the reaction CCHCH(O)CHCC* + O* → CCHCH(O)CCC* + OH* on Ru(10-11)
functional: RPBE//rev-vdW-DF2
remark: not checked against measurements
reaction energy (each species adsorbed separately): 0.90 eV

barium–lead neutral-atom pair in isolation, lowest electronic state found, head-on collision, by centre-of-mass energy
functional: scalar-relativistic MP2
remark: not checked against measurements; less sure, as one determinant describes the pair poorly
distance of closest approach (at 1000 eV): 0.795 Å

gaseous SiMe3(SMe)⁺, doublet, cation of: (methanethiolato)trimethylsilane
functional: ωB97X-D3(BJ)
Si-C distance (center to ligand): 1.851 Å
Si-S distance: 2.282 Å
smallest C-Si-C angle: 115 degrees
largest C-Si-C angle: 116 degrees
smallest C-Si-S angle: 101 degrees
largest C-Si-S angle: 104 degrees

reactant complex of the gas-phase reaction Al(CH3CH(CH3)O)(CH3)2 + SiH3OSiOSiH3 → Al(Si(CH3)(OSiH3)2)(CH3CH(CH3)O)(CH3), singlet; second reactant: a molecular model of a twofold Si, which is a silylene; surface modeled: silica
functional: PBE0-D3(BJ)//ωB97X-D3(BJ)
remark: not checked against measurements
enthalpy at 298 K relative to the separated reactants: -89.2 kJ/mol

ferroelectric orthorhombic hafnium dioxide, Lu substituting for Hf, net spin 2 μB at charge +1 and 1 μB at charge 0
functional: r²SCAN
remark: the same atoms are lower as another defect; one charge would lose its carrier to a band
mass-weighted displacement ΔQ between the charge states (+1/0): 2.35 amu^½ Å
largest displacement of an atom between the charge states (+1/0): 0.11 Å

zinc telluride (ZnTe) [F-43m], Cu interstitial, with the pure elements as reservoirs
functional: r2SCAN+rVV10 with HSE06 band edges
remark: a lower state may be missing; not checked against measurements
formation energy with Fermi level in mid gap: 1.58 eV
most stable charge with Fermi level in mid gap: 1 e

amorphous gallium zinc oxide (Ga:Zn = 2:1 in atomic ratio) with interstitial hydrogen, 168-atom sample no. 1
functional: HSE06 + transition-state theory with r2SCAN prefactors
remark: a learned potential made the glass; the activation energy is too high, to judge by measurements
log10 of the defect's diffusivity in cm²/s (at 100 °C, Fermi level at the conduction band minimum, with trapping at charge -1): -16.6
log10 of the defect's diffusivity in cm²/s (at 200 °C, Fermi level at the conduction band minimum, with trapping at charge -1): -13.3
log10 of the defect's diffusivity in cm²/s (at 300 °C, Fermi level at the conduction band minimum, with trapping at charge -1): -11.2
log10 of the defect's diffusivity in cm²/s (at 400 °C, Fermi level at the conduction band minimum, with trapping at charge -1): -9.7

unsupported 4-cation-layer (010) slab cleaved from ferroelectric o-Hf0.5Zr0.5O2 (Pca21), polar axis c, Hf and Zr in alternate planes, in-plane lattice relaxed, with areas as cut, bare
functional: r2SCAN+rVV10
remark: not checked against measurements; the k-mesh can miss a band edge
ionisation energy (mean of both faces): 7.49 eV
electron affinity (mean of both faces): 3.38 eV
calculated band gap (counting any surface states): 4.1 eV

La-doped wurtzite Al0.75Sc0.25N with La on 8.33% of cation sites, (0001) film at -2% biaxial strain, one quasi-random Al32Sc12La4N48 cell
functional: LDA
remark: the same calculation in r2SCAN+rVV10 missed its lab check
electromechanical coupling kt²: 12.5 %

O vacancy near the SiO2/Si0.75Ge0.25(001) interface, Si0.75Ge0.25 coherently strained to Si, 0.9 Å into the Si0.75Ge0.25 from interface 1, total charge +1, reaction: Si-H-Si → Si-Si + H on a nearby anion
functional: HISS + transition-state theory with a kT/h prefactor
remark: one path at one site in one model; not checked against measurements
log10 of the zero-point-corrected forward rate per second (at 125 °C): -11.5
log10 of the zero-point-corrected forward rate per second (at 400 °C): -1.3
log10 of the zero-point-corrected reverse rate per second (at 125 °C): 0.8
log10 of the zero-point-corrected reverse rate per second (at 400 °C): 6.0

SiO* on Al-terminated RuAl(100)
functional: detailed balance with unit sticking on optB88-vdW//rev-vdW-DF2
remark: the same calculation in rev-vdW-DF2 missed its lab check on binding energies
log10 of the desorption rate constant in s⁻¹ (200 °C): -9.5
log10 of the desorption rate constant in s⁻¹ (300 °C): -4.9
log10 of the desorption rate constant in s⁻¹ (400 °C): -1.8

bare W(110), reaction Si(nBu)(OH)3 → C4H11O3Si* + H* (by C-H scission; Si(nBu)(OH)3 = butyltrihydroxysilane), 1.13 nm² cell, gas at 10 Pa
functional: transition-state theory on optB88-vdW//r2SCAN+rVV10
remark: r2SCAN+rVV10 missed its lab check on sticking probabilities; crowded by its periodic images; the adsorbed molecule has a nearly broken bond; with estimated vibrations
log10 of the rate constant of the reaction from the adsorbed state in s⁻¹ (250 °C): 5.9

the gas-phase dissociative electron attachment e⁻ + C6F12O → i-C3F7⁻ + CF3CF2CO, parent molecule: perfluoro(2-methyl-3-pentanone)
functional: r2SCAN-D4//ωB97X-D3(BJ)
remark: not checked against measurements
thermochemical threshold energy at 0 K: 0.62 eV

SiO2 (amorphous, Si-CH3 coverage 4.1 nm⁻²), etch step (*O)3Si(CH3) + HCl(g) → (*O)3SiCl + CH4(g) (HCl replacing CH3), at the Si that starts bonded to O at 1.61, O at 1.64, O at 1.66 and C at 1.84 Å, whose 1.84 Å bond breaks, 1.45 nm² cell
functional: HSE06-D3(BJ)//r2SCAN+rVV10
remark: not checked against measurements; one patch of a glass that a learned potential made; one site of one small amorphous model
adsorption energy before reaction (negative if bound): -0.40 eV

hydroxylated monoclinic ZrO2(-111), with 4.5 bridging OH per nm², carrying the product of O-H* + MoO2Cl2 → O-MoO2Cl* + HCl, reaction MoO2Cl* + H2 → (MoO2Cl·H2)* (with its H-H bond parted), 1.33 nm² cell, gas at 10 Pa
functional: transition-state theory on r2SCAN+rVV10
remark: not checked against measurements; the precursor's own reaction is doubtful; with estimated vibrations
log10 of the prefactor of the reaction from the adsorbed state in s⁻¹ (250 °C): 11.7
log10 of the rate constant of the reaction from the adsorbed state in s⁻¹ (250 °C): -6.0

gas-phase DEA reaction e⁻ + YF → Y + F⁻
functional: r2SCAN-D4//ωB97X-D3(BJ)
remark: not checked against measurements; an atom's spin-orbit lowering may be too small
thermochemical threshold energy at 0 K: 3.34 eV

F on O's site in amorphous In-Ga-Zn oxide (In:Ga:Zn = 1:3:6), charge +1, as a fluoride ion, with F bonded to Ga at 1.91 Å, Zn at 2.11 Å, In at 2.43 Å
functional: r²SCAN
remark: a learned potential made the glass
highest harmonic wavenumber of the defect's atoms, with the host held: 402 cm-1
Bader charge of that F: -0.80 e

Ta(110)–Ir(111) contact (bcc Ta, fcc Ir), listed from the bottom up, matched at 5:6 surface cells, strained by up to 0.6%, each crystal's close-packed rows turned from the last one's by 19°
functional: r²SCAN
remark: an idealized interface
net Bader charge per area of the lower Ta: 6.7 e/nm²
net Bader charge per area of the upper Ir: -6.7 e/nm²

Si–O bond cleavage in Si(OH)2F-OSi(OH)3 (SiO2 cluster model) by HO2⁻ in aqueous solution with the anion's O–O bond left intact, 3 further explicit waters, etchant at 1 mol/L, associative path
functional: r2SCAN-D4/SMD//B3LYP-D4
remark: this method missed its lab check
Gibbs energy of the reactant complex relative to the separated reactants (25 °C): -40.2 kJ/mol
Gibbs energy of the first transition state relative to the separated reactants (Si-O forms, 25 °C): -10.0 kJ/mol
Gibbs energy of the intermediate relative to the separated reactants (adduct, 25 °C): -34.7 kJ/mol
Gibbs energy of the second transition state relative to the separated reactants (Si-O breaks, 25 °C): 14.1 kJ/mol
Gibbs energy of the product complex relative to the separated reactants (25 °C): -24.4 kJ/mol

gas-phase dissociative electron attachment e⁻ + Pd(allyl)H → PdH⁻ + allyl
functional: CCSD(T)//ωB97X-D3(BJ)
remark: not checked against measurements
thermochemical threshold energy at 0 K: 0.99 eV

reaction CH3CH2CH2CH* → CH3CH2CH2C* + H* on Si-terminated ZrSi2(021) (axes c < a < b)
functional: r2SCAN+rVV10//rev-vdW-DF2
remark: not checked against measurements
reaction energy (each species adsorbed separately): -0.37 eV

H⁺ fragment ion production via e⁻ + CHF2CH2 → CHF2CH + H⁺ + 2e⁻ in the gas phase, parent molecule: 2,2-difluoroethyl radical
functional: B2GP-PLYP-D3(BJ)//ωB97X-D3(BJ)
remark: not checked against measurements
thermochemical threshold energy at 0 K: 18.26 eV

a-SiCN:H with 39 at.% H (modeled as Si36N22C28H54), reaction Si-N + H2S → Si-SH + H-N of one molecule with one Si-N bond, at one 1.73 Å bond picked as typical, with the attacked Si bonded to 2 N and 2 C, and the leaving N to 1 H and 2 Si at angles of 121° and 123° to the bond, with the molecule beside it, before it reacts
functional: r2SCAN+rVV10
remark: the glass is a bond-switching model
distance from the attacked Si to the leaving N: 1.72 Å
distance from the attacked Si to the molecule's S: 4.70 Å
distance from the molecule's S to the transferred H: 1.34 Å
distance from the leaving N to the transferred H: 3.42 Å

amorphous phase of In-Ga-Zn-O with 1:3:2 cation stoichiometry, O atom (bonded to 2 Ga and 1 Zn; to 2 Ga and 2 Zn without the defect; 3.94 Å from the defect) at an O vacancy (charge +2; the missing O was bonded to 1 In, 1 Ga and 1 Zn; nearest metals In at 2.2 Å, Ga at 2.5 Å, Zn at 2.7 Å, Zn at 3.0 Å and Ga at 3.8 Å)
functional: LAK on r2SCAN geometries
remark: such values missed their lab check; a learned potential made the glass; includes a lasting rearrangement of the glass; the sign means little, as η is near 1
quadrupole coupling C_Q of ¹⁷O: -4.30 MHz

ion-pair production in the gas phase (e + ReOF4 → ReOF3⁺ + F⁻ + e)
functional: B2GP-PLYP-D3(BJ)//ωB97X-D3(BJ)
remark: not checked against measurements
thermochemical threshold energy at 0 K: 10.93 eV

gaseous V(CF3)Cl3
functional: ωB97M-V//PBE0-D3(BJ)
ground-state spin multiplicity: 2

adsorbed Cu3 cluster on fully H-capped 4H-SiC(0001) (one Si–H bond per top-layer Si), lowest heaped or upright form
functional: r2SCAN+rVV10
shortest Cu-Cu distance within the cluster: 2.27 Å
shortest distance to a surface H atom: 1.53 Å
net Bader charge on the cluster: 0.01 e
net Hirshfeld spin moment on the cluster: 0.5 μB
adhesion energy against the free cluster frozen in this shape (positive if bound): 1.73 eV

monoclinic P21/c ZrO2 with 6.25% cation-site Ba doping and 3.12% of O sites vacant for charge compensation, clamped to the polar phase's (001) plane at +2% biaxial strain, in its own lowest orientation, one quasi-random Zr30Ba2O62 cell
functional: r2SCAN+rVV10
remark: not checked against measurements
shortest edge of the pseudocubic cell: 5.157 Å
middle edge of the pseudocubic cell: 5.170 Å
longest edge of the pseudocubic cell: 5.422 Å

the aqueous cleavage of the Al-O bond of Al(OH)2(H2O)-OSi(OH)3 (a cluster model of a silicate of Al) by HCl, 3 further explicit waters, etchant at 1 mol/L, its parts already together, a path on which the metal first binds the new group
functional: LC-ωPBE-D3(BJ)/SMD//B3LYP-D4
remark: this method missed its lab check; includes the metal's uptake of water; the metal may hold too few waters; forms with a further bridge, which can be much lower, were left out
Gibbs energy of the reactant complex relative to the separated reactants (25 °C): -27.3 kJ/mol
Gibbs energy of the first transition state relative to the separated reactants (Al-Cl forms, 25 °C): -17.9 kJ/mol
Gibbs energy of the first intermediate relative to the separated reactants (with the bond whole and a new group other than water on the metal, 25 °C): -33.4 kJ/mol
Gibbs energy of the second transition state relative to the separated reactants (H transfer, 25 °C): 5.1 kJ/mol
Gibbs energy of the second intermediate relative to the separated reactants (with the bond whole and a new group other than water on the metal, 25 °C): 1.3 kJ/mol
Gibbs energy of the third transition state relative to the separated reactants (Al-O breaks, 25 °C): 14.8 kJ/mol

InGaZnO4 in a low-density amorphous state at 5.24 g/cm³, O atom (neighbours Zn at 1.92 Å (which has 3 O), In at 2.14 Å (5 O), Zn at 2.25 Å (4 O), In at 2.37 Å (3 O); 2.11 Å from the defect) at an O vacancy holding one H (charge -1; as H on metal; the missing O was bonded to 1 In, 1 Ga and 1 Zn; nearest metals Zn at 1.6 Å, Ga at 2.1 Å, In at 2.7 Å, In at 3.6 Å and In at 3.7 Å)
functional: HSE06 ΔSCF on r2SCAN geometries
remark: not checked against measurements; a learned potential made the glass; metals trap two of the electrons, and in HSE06 such forms are almost never as stable as charge +1; includes a lasting rearrangement of the glass; without the cell's charged background, about 0.2 eV higher per unit of positive charge
core-level O 1s binding-energy shift (relative to its element's mean in the defect-free film): -0.17 eV

bare CoSi2(111), ending in a Si-Co-Si trilayer, Cl atom (bonded to Ta, and to Si of the surface; one of 2 alike) of intact adsorbed TaCl5, coverage 0.91 per nm²
functional: r2SCAN ΔSCF on r2SCAN+rVV10 geometries
remark: its lab check passed, but had no case like this; at best metastable, as a reacted form is lower
core-level Cl 2p3/2 binding energy (from the Fermi level, calibrated to one measured line): 198.94 eV

CHNH2* → CNH2* + H* on the Ni/Si-terminated NiSi(010) surface (lattice parameters b < a < c)
functional: RPBE//rev-vdW-DF2
activation barrier from the adsorbed reactant: 1.14 eV